Computed values

Task: estimate the r2SCAN result for the (010) face of monoclinic Si2C in P2/m (7.7 Å thick film).
Answer: surface energy σ 1.95 J/m2

Task: estimate the HSE06 result for the (101) face of tetragonal BaZnSe2 in P4_2/m (12.8 Å thick film).
Answer: surface energy σ 0.30 J/m2

Task: estimate the HSE06 result for the (110) face of tetragonal In2GeS in I-42d (8.5 Å thick film).
Answer: surface energy σ 0.45 J/m2

Task: estimate the MACE-MPA-0 (machine-learned potential) result for the (0001) surface of Sc6Sn2O in P-3m1 (10.2 Å film).
Answer: surface energy σ 1.12 J/m2

Task: estimate the optB88-vdW result for the (10-11) surface of CaMg3 in P63/mmc (11.8 Å film) (remark: doubtful: it includes the strain energy of another functional's geometry).
Answer: surface energy σ 0.69 J/m2

Q: What does PBEsol give for the (110) face of tetragonal Mg2NF in I4_1/amd (7.4 Å thick film)?
A: The surface energy σ is 2.22 J/m2.

Task: estimate the HSE06 result for the (100) face of tetragonal ordered Ba0.5Ca0.5 in P4/nmm (9.3 Å thick film) (remark: doubtful: it includes the strain energy of another functional's geometry).
Answer: surface energy σ 0.38 J/m2

Task: estimate the SevenNet-l3i5 (machine-learned potential) result for the (11-20) face of hexagonal La2CuZnSi2 in P-6m2 (4.2 Å thick film).
Answer: surface energy σ 1.14 J/m2

Task: estimate the PBEsol result for the (100) face of tetragonal CeIr2Ge2 in P4/nmm (4.2 Å thick film).
Answer: surface energy σ 1.43 J/m2

Q: What does HSE06 give for the (110) face of cubic ScNi in Pm-3m (13.3 Å thick film) (remark: doubtful: it includes the strain energy of another functional's geometry)?
A: The surface energy σ is 1.38 J/m2.

Q: What does PET-OMat-S (machine-learned potential) give for the (100) face of orthorhombic LaAuGaAl2 in Imm2 (8.6 Å thick film)?
A: The surface energy σ is 1.02 J/m2.

Task: estimate the LDA (VWN) result for the (11-20) surface of Ba3Sr in P-6m2 (8.6 Å film) (remark: doubtful: it includes the strain energy of another functional's geometry).
Answer: surface energy σ 0.44 J/m2

Task: estimate the PBEsol result for the (11-20) face of hexagonal Ti4InGeN2 in P-6m2 (4.5 Å thick film).
Answer: surface energy σ 2.06 J/m2

Task: estimate the r2SCAN result for the (11-20) face of rhombohedral ordered In0.25Al0.75P0.75Sb0.25 in R3m (10.1 Å thick film).
Answer: surface energy σ 0.72 J/m2

Q: What does EAM (force field) give for the (100) face of monoclinic TiAl6 in C2/m (9.5 Å thick film)?
A: The surface energy σ is 0.88 J/m2.

Task: estimate the BEEF-vdW result for the (010) face of monoclinic NiCu2Sn4 in C2/m (10.3 Å thick film) (remark: doubtful: it includes the strain energy of another functional's geometry).
Answer: surface energy σ 0.74 J/m2

Q: What does MACE-MPA-0 (machine-learned potential) give for the (100) face of tetragonal Cs2NiH4 in I4/mmm (6.1 Å thick film)?
A: The surface energy σ is 0.23 J/m2.

Task: estimate the r2SCAN result for the (10-10) face of hexagonal ScTiSnN in P6_3mc (13.7 Å thick film).
Answer: surface energy σ 1.92 J/m2

Q: What does SevenNet-0 (machine-learned potential) give for the (001) face of triclinic CuZn2P2O8 in P-1 (18.4 Å thick film)?
A: The surface energy σ is 0.22 J/m2.

Task: estimate the MS-PBEl result for the (001) face of orthorhombic NbSn in Cmcm (17.7 Å thick film) (remark: doubtful: it includes the strain energy of another functional's geometry).
Answer: surface energy σ 1.93 J/m2

Q: What does PBEsol give for the (010) face of orthorhombic Ni2Si in Pmmn (5.6 Å thick film)?
A: The surface energy σ is 2.18 J/m2.

Task: estimate the HSE06 result for the (110) face of tetragonal Ti5Rh4Pt in P4/mmm (4.1 Å thick film) (remark: doubtful: it includes the strain energy of another functional's geometry).
Answer: surface energy σ 2.03 J/m2

Task: estimate the r2SCAN result for the (110) face of tetragonal CoPdZn2 in P4/mmm (6.2 Å thick film).
Answer: surface energy σ 1.31 J/m2

Q: What does EAM (force field) give for the (110) face of tetragonal ordered W0.1Mo0.9 in P4/mmm (6.6 Å thick film)?
A: The surface energy σ is 2.20 J/m2.

Task: estimate the PBEsol result for the (110) surface of YLuS3 in Cmcm (14.3 Å film).
Answer: surface energy σ 1.08 J/m2

Task: estimate the HSE06 result for the (100) face of tetragonal Sc2MnGe2 in P4/mbm (6.5 Å thick film) (remark: not the ground state; doubtful: it includes the strain energy of another functional's geometry).
Answer: surface energy σ 1.57 J/m2

Task: estimate the PBEsol result for the (11-20) face of hexagonal CaYPd4Al2 in P-6m2 (10.8 Å thick film).
Answer: surface energy σ 1.37 J/m2

Q: What does LDA give for the (100) face of tetragonal Y4Al2O in I4/mmm (4.5 Å thick film) (remark: doubtful: it includes the strain energy of another functional's geometry)?
A: The surface energy σ is 1.22 J/m2.

Q: What does SevenNet-0 (machine-learned potential) give for the (11-20) face of trigonal CoCu3Al6 in P3m1 (4.1 Å thick film)?
A: The surface energy σ is 1.10 J/m2.

Q: What does r2SCAN+D3(BJ)-ATM give for the (100) face of orthorhombic CdSnO3 (11.2 Å thick film)?
A: The surface energy σ is 1.52 J/m2.

Q: What does PET-OMat-S (machine-learned potential) give for the (10-11) surface of Ir4Ni in R-3m (4.6 Å film)?
A: The surface energy σ is 2.52 J/m2.

Q: What does r2SCAN+D3(BJ) give for the (101) face of tetragonal Ir5ZnAl4 in P4/mmm (11.7 Å thick film)?
A: The surface energy σ is 3.46 J/m2.